Computed values

With DFT (r2SCAN), we obtain for Sc4S3 (space group I-43d) a magnetization M of 0.00 μ_B/atom.